With HSE, we obtain for Al$_8$Ir (space group I4/mmm, tetragonal) (-0.75% biaxial strain in the (110) plane) a theoretical band gap of 0.0 eV.
Calculations on AgAuCl$_6$ (space group P312, trigonal) (at 1 GPa) with MS1 yield a theoretical band gap of 0.5 eV.
With HSE, we obtain for Mg2ZnO3 (space group P-3m1) a theoretical band gap of 5.0 eV.
With HSE06+D3, we obtain for TiHfS$_3$Se (space group Cm, monoclinic) (+3.6% shear strain between [001] and [010]) a theoretical band gap of 0.8 eV.